{"compound": "Si hopping along O-Si⁴⁺-O at a Si(110)/SiO2 interface, model A (around 8: Si-O-Si 129° and 153°) at -0.1% strain", "method": "HSE06", "formation energy relative to the atom in crystalline Si [eV]": 3.76, "energy change in the hop [eV]": 0.06, "migration barrier [eV]": 0.69}